Computed values

CaAg6Ga4 (space group P-6m2)
functional: r²SCAN
nearest-neighbour Ag–Ga distance: 2.59 angstrom
nearest-neighbour Ca–Ga distance: 3.36 angstrom

KAuF4 (space group I4/mcm)
functional: r²SCAN
nearest-neighbour Au–F distance: 1.93 angstrom
nearest-neighbour K–F distance: 2.69 angstrom

BaAg8Al4 (space group I4/mmm)
functional: r²SCAN
Al–Al nearest-neighbor distance: 2.68 angstrom
nearest-neighbour Ag–Al distance: 2.75 angstrom
Ag–Ag nearest-neighbor distance: 2.88 angstrom
nearest-neighbour Ba–Ag distance: 3.33 angstrom

SrScIn2 (space group P4/mmm)
functional: r²SCAN
nearest-neighbour Sc–In distance: 3.10 angstrom
nearest-neighbour Sr–In distance: 3.49 angstrom

Sc4Co2Ga5 (space group P2/m)
functional: r²SCAN
Co–Co nearest-neighbor distance: 2.37 angstrom
nearest-neighbour Co–Ga distance: 2.58 angstrom
nearest-neighbour Sc–Co distance: 2.62 angstrom
Ga–Ga nearest-neighbor distance: 2.64 angstrom

Pd6AuSb (space group P4/mmm)
functional: r²SCAN
Pd–Pd nearest-neighbor distance: 2.79 angstrom
nearest-neighbour Pd–Au distance: 2.81 angstrom
nearest-neighbour Pd–Sb distance: 2.81 angstrom

Ag5Ga7 (space group C2/m)
functional: r²SCAN
nearest-neighbour Ag–Ga distance: 2.62 angstrom
Ga–Ga nearest-neighbor distance: 2.68 angstrom

Ti3CoZn (space group P2_1/m)
functional: r²SCAN
nearest-neighbour Ti–Co distance: 2.40 angstrom
nearest-neighbour Ti–Zn distance: 2.69 angstrom

K2HAsO4·6H2O (space group Cc)
functional: r²SCAN
nearest-neighbour H–O distance: 0.98 angstrom
nearest-neighbour As–O distance: 1.67 angstrom
nearest-neighbour K–O distance: 2.66 angstrom

Sc2Zn3Ga (space group Fmmm)
functional: r²SCAN
Zn–Zn nearest-neighbor distance: 2.46 angstrom
nearest-neighbour Zn–Ga distance: 2.49 angstrom
nearest-neighbour Sc–Zn distance: 2.94 angstrom
nearest-neighbour Sc–Ga distance: 2.96 angstrom

La2PdSi3 (space group P6/mmm)
functional: r²SCAN
Si–Si nearest-neighbor distance: 2.38 angstrom
nearest-neighbour Pd–Si distance: 2.42 angstrom
nearest-neighbour La–Si distance: 3.25 angstrom
nearest-neighbour La–Pd distance: 3.26 angstrom

LiPtAl2 (space group Fm-3m)
functional: r²SCAN
nearest-neighbour Li–Al distance: 2.62 angstrom
nearest-neighbour Pt–Al distance: 2.62 angstrom

Zr8Co2Ni (space group C2/m)
functional: r²SCAN
nearest-neighbour Zr–Co distance: 2.37 angstrom
nearest-neighbour Zr–Ni distance: 2.68 angstrom

Ni5SnGe (space group P4/mmm)
functional: r²SCAN
nearest-neighbour Ni–Ge distance: 2.33 angstrom
Ni–Ni nearest-neighbor distance: 2.60 angstrom
nearest-neighbour Ni–Sn distance: 2.60 angstrom

MgNiIr2 (space group C2/m)
functional: r²SCAN
nearest-neighbour Ni–Ir distance: 2.59 angstrom
nearest-neighbour Mg–Ir distance: 2.66 angstrom

Sr3Sc2Bi4 (space group C2/m)
functional: r2SCAN+rVV10
nearest-neighbour Sc–Bi distance: 2.79 angstrom
nearest-neighbour Sr–Bi distance: 3.33 angstrom

YGaAl2 (space group Cmcm)
functional: r²SCAN
nearest-neighbour Ga–Al distance: 2.67 angstrom
nearest-neighbour Y–Ga distance: 2.98 angstrom

NbV2Se4S2 (space group P3m1)
functional: r2SCAN+rVV10
nearest-neighbour Nb–S distance: 2.48 angstrom
nearest-neighbour V–Se distance: 2.49 angstrom

C2H4Cl2Pt (space group P-1)
functional: r2SCAN+rVV10
nearest-neighbour C–H distance: 1.08 angstrom
nearest-neighbour Pt–C distance: 2.11 angstrom
nearest-neighbour Pt–Cl distance: 2.26 angstrom

Rb2NpS4 (space group I4/mmm)
functional: r2SCAN+rVV10
nearest-neighbour Np–S distance: 2.44 angstrom
nearest-neighbour Rb–S distance: 3.34 angstrom

KCuZrTeSe2 (space group Cmcm)
functional: r2SCAN+rVV10
nearest-neighbour Cu–Se distance: 2.41 angstrom
nearest-neighbour Cu–Te distance: 2.58 angstrom
nearest-neighbour Zr–Se distance: 2.72 angstrom
nearest-neighbour K–Se distance: 3.29 angstrom

La8Bi5Se (space group I-4)
functional: r2SCAN+rVV10
nearest-neighbour La–Se distance: 3.06 angstrom
nearest-neighbour La–Bi distance: 3.23 angstrom

Sc2PdCuGa4 (space group Amm2)
functional: r²SCAN
nearest-neighbour Cu–Ga distance: 2.50 angstrom
Ga–Ga nearest-neighbor distance: 2.52 angstrom
nearest-neighbour Pd–Ga distance: 2.54 angstrom
nearest-neighbour Sc–Cu distance: 2.78 angstrom
nearest-neighbour Sc–Pd distance: 2.78 angstrom

Ho2O2Se (space group P-3m1)
functional: r²SCAN
nearest-neighbour Ho–O distance: 2.25 angstrom
nearest-neighbour Ho–Se distance: 2.95 angstrom

MgPtZn3 (space group P2_1/m)
functional: r²SCAN
Zn–Zn nearest-neighbor distance: 2.47 angstrom
nearest-neighbour Pt–Zn distance: 2.49 angstrom
nearest-neighbour Mg–Pt distance: 2.73 angstrom

C18H12CuKN2O2 (space group P-1)
functional: r2SCAN+rVV10
nearest-neighbour C–H distance: 1.08 angstrom
nearest-neighbour C–O distance: 1.30 angstrom
nearest-neighbour C–N distance: 1.33 angstrom
C–C nearest-neighbor distance: 1.37 angstrom
nearest-neighbour Cu–N distance: 1.91 angstrom
nearest-neighbour K–O distance: 2.57 angstrom

PdPtGe (space group F-43m)
functional: r²SCAN
nearest-neighbour Pd–Ge distance: 2.52 angstrom
nearest-neighbour Pt–Ge distance: 2.52 angstrom

NaPb2AcSe4 (space group I4/mmm)
functional: r2SCAN+rVV10
nearest-neighbour Na–Se distance: 3.07 angstrom
nearest-neighbour Ac–Se distance: 3.08 angstrom
nearest-neighbour Pb–Se distance: 3.08 angstrom

TbPS4 (space group I4_1/acd)
functional: r²SCAN
nearest-neighbour P–S distance: 2.03 angstrom
nearest-neighbour Tb–S distance: 2.83 angstrom

CsRbMgF4 (space group I4mm)
functional: r²SCAN
nearest-neighbour Mg–F distance: 1.98 angstrom
nearest-neighbour Rb–F distance: 2.87 angstrom
nearest-neighbour Cs–F distance: 2.92 angstrom

K4La3NpSe8 (space group R-3m)
functional: r2SCAN+rVV10
nearest-neighbour Np–Se distance: 2.97 angstrom
nearest-neighbour La–Se distance: 3.02 angstrom
nearest-neighbour K–Se distance: 3.31 angstrom

RbAu2SbSe4 (space group I222)
functional: r2SCAN+rVV10
nearest-neighbour Au–Se distance: 2.43 angstrom
nearest-neighbour Sb–Se distance: 2.52 angstrom
nearest-neighbour Rb–Se distance: 3.59 angstrom